DFT results

r²SCAN predicts that a neutral Ga vacancy (site 1 of 6) in Ga4AsSb3 (Cm) (32-atom cell, from the pure elements) has a defect formation energy of 2.53 eV. GGA-PBEsol gives a neutral vacant Si site in cubic cobalt aluminum silicide (CoAlSi) (F-43m, cubic) (24-atom supercell, referenced to the pure elements) a defect formation energy of 3.30 eV. r²SCAN gives a neutral vacant Cu site (site 1 of 3) in tetragonal Sr-Cu-Ga-Sn compound Sr2Cu4GaSn3 (P-4m2, tetragonal) (30-atom supercell, referenced to the pure elements) a defect formation energy of 0.54 eV. PET-OMat-S (machine-learned potential) predicts that a neutral Sn-on-Te antisite (next to 2 Hg, 1 Pb and 3 Sn) in Pb2Sn3HgTe6 (P-1) (36-atom cell, from the pure elements) has a defect formation energy of 0.69 eV. PET-OMat-S (machine-learned potential) predicts that a neutral vacant Ni site (next to 8 Ni and 4 Zn) in tetragonal Ru-Ni-Zn compound RuNi6Zn (P4/mmm, tetragonal) (32-atom supercell, referenced to the pure elements) has a defect formation energy of 1.28 eV. HSE06+D3(BJ) predicts that a neutral vacant Sb site (site 1 of 2) in triclinic BiSb2GaTe6 (P1, triclinic) (30-atom supercell, referenced to the pure elements) (remark: doubtful: it includes the strain energy of another functional's geometry) has a defect formation energy of 1.60 eV. GGA-PBEsol gives a neutral vacant Cs site in orthorhombic cesium titanium phosphide (Cs2TiP2) (Ibam, orthorhombic) (30-atom supercell, referenced to the pure elements) a defect formation energy of 1.80 eV. HSE06 gives a neutral vacant In site in a sheet of InGeS3 (30-atom supercell, referenced to the pure elements) (remark: doubtful: it includes the strain energy of another functional's geometry) a defect formation energy of 1.94 eV. HSE06 gives a neutral vacant Mg site in orthorhombic Sr-Mg-Zn compound Sr5MgZn2 (Fmmm, orthorhombic) (32-atom supercell, referenced to the pure elements) (remark: doubtful: it includes the strain energy of another functional's geometry) a defect formation energy of 0.43 eV. PET-OMat-S (machine-learned potential) gives a neutral interstitial Ar atom in monoclinic Ba-Pt-Pd compound BaPt4Pd8 (C2/m, monoclinic) (26-atom supercell, referenced to the pure elements) a defect formation energy of 3.19 eV. GGA-PBEsol predicts that a neutral vacant C site in hexagonal CoCN2 (cobalt carbodiimide) (P63/mmc, hexagonal) (32-atom supercell, referenced to the pure elements) has a defect formation energy of 0.52 eV. r²SCAN gives a neutral vacant Sr site (11-fold site) in tetragonal strontium tin antimonide (Sr3Sn4Sb) (I4/mcm, tetragonal) (32-atom supercell, referenced to the pure elements) (remark: doubtful: it includes the strain energy of another functional's geometry) a defect formation energy of 3.34 eV.